First-principles data

At the r²SCAN level, the (10-10) surface of YbMgSn (space group P-62m) (6.5 Å film) shows a surface energy per unit area of 1.07 J/m².
At the WC level, a neutral Rh vacancy in CaRhGe2 (space group C2/m) (32-atom cell) shows a near-Fermi-level density of states (DOS, window half-width ≈ 0.4 eV) of 0.476 states/eV per atom.
According to r²SCAN, the (110) surface of Y5Pd4Ga (space group P4/mmm) (9.8 Å film) has a surface energy per unit area of 1.12 J/m².
At the MACE-MPA-0 (machine-learned potential) level, a Ti3TaIn2(10-10) slab (space group P-3m1) (12.1 Å film) shows a surface energy per unit area of 1.53 J/m².
At the rVV10 level, Ti3Te2 (space group I4/mmm) shows a near-Fermi-level density of states (DOS, window half-width ≈ 0.2 eV) of 0.942 states/eV per atom.
At the HSE03 level, InScAl2O6 (space group Cm) shows a theoretical VBM–CBM gap of 3.58 eV.
According to PBEsol, BeZnSiGeAs4 (space group I-4) has a formation enthalpy of -0.15 eV/atom.
According to LDA, a SrCu2SiS4(1 0 0) slab (space group I-42m) (6.1 Å film) has an ionization potential (IP) of 4.98 eV.
At the OFR2 level, a lead substitutional on tin (site 1 of 2) in Sn2GeSi11 (space group Cm) (1 in 6) (remark: doubtful: it includes the strain energy of another functional's geometry) shows a substitution energy of 0.75 eV.
At the PBEsol level, a Na3ScBr6(0001) slab (space group P-31c) (19.4 Å film) shows a surface energy per unit area of 0.07 J/m².
At the LDA level, a silver substitutional on mercury in Cd5HgS4Se2 (space group P3m1) (1 in 4) (remark: doubtful: the moment doesn't fit the electron count, so bands are partly filled on this k-mesh) shows a total spin moment ms of the cell of 0.530 μ_B and a max. atomic spin moment ms of 0.078 μ_B.
At the HSE12 level, MgZrSn (space group P4/nmm) shows a theoretical VBM–CBM gap of 0.00 eV.